When the I_Te defect (site 1 of 2) in Al2TeSe [P3m1, #156] (1 in 8) is calculated with r2SCAN, the total magnetization of the cell is 1 Bohr magnetons and the maximum atom-resolved spin moment is 0.061 Bohr magnetons.
When the Bi_Mo defect in WMoSSe3 [P3m1, #156] (1 in 4) is calculated with PBEsol (remark: doubtful), the total magnetization of the cell is 0.000 Bohr magnetons and the maximum atom-resolved spin moment is 0.000 Bohr magnetons.